Calculated properties

crystal	space group	case	functional	remark	surface energy [J/m2]
VPd2Cu	P4/mmm	(110) surface, 7.7 Å film	DFT-PBEsol	-	2.12
Ti4Co(100) slab	No. 87	7.0 Å film	DFT-HSE06	doubtful: it includes the strain energy of another functional's geometry	2.18
Hf5NbFe4	P4/mmm	(110) surface, 6.6 Å film	DFT-HSE06	doubtful: it includes the strain energy of another functional's geometry	1.67
TaNi4P2(001) slab	No. 136	8.7 Å film	r2SCAN+rVV10	doubtful: it includes the strain energy of another functional's geometry	2.50
PtCu2Al(100) slab	No. 119	5.6 Å film	DFT-HSE06	doubtful: it includes the strain energy of another functional's geometry	1.61
TiFe2In	P4/mmm	(110) surface, 6.4 Å film	CHGNet 0.3.0 (machine-learned potential)	-	1.11
FrCdP(100) slab	No. 129	6.7 Å film	r2SCAN+SOC	doubtful: it includes the strain energy of another functional's geometry	0.41
ScTiTaO6(100) slab	No. 102	7.1 Å film	GAM	doubtful: it includes the strain energy of another functional's geometry	0.77